Simulation summary

r2SCAN gives tetragonal YRh<sub>4</sub>Zn<sub>3</sub> (space group P4/mmm) an elastic constant (C11) of 256 GPa, an elastic constant (C12) of 98.0 GPa, an elastic constant (C13) of 129 GPa, an elastic constant (C33) of 228 GPa, an elastic constant (C44) of 77.2 GPa and an elastic constant (C66) of 56.7 GPa.

r2SCAN predicts that tetragonal LaTiSi (space group P4/nmm) has an elastic constant (C11) of 116 GPa, an elastic constant (C12) of 55.2 GPa, an elastic constant (C13) of 37.8 GPa, an elastic constant (C33) of 86.7 GPa, an elastic constant (C44) of 40.8 GPa and an elastic constant (C66) of 61.6 GPa.

r2SCAN+U gives Ca3Mo2O7 (space group Cc) an elastic constant (C11) of 260 GPa, an elastic constant (C12) of 102 GPa, an elastic constant (C13) of 103 GPa, an elastic constant (C22) of 214 GPa, an elastic constant (C23) of 140 GPa and an elastic constant (C33) of 237 GPa.

r2SCAN+U gives Bi2NiPdO6 (space group P21/c) an elastic constant (C44) of 76.3 GPa, an elastic constant (C55) of 62.7 GPa, an elastic constant (C66) of 59.2 GPa, an elastic constant (C15) of -18.0 GPa, an elastic constant (C25) of -4.2 GPa and an elastic constant (C35) of -3.7 GPa.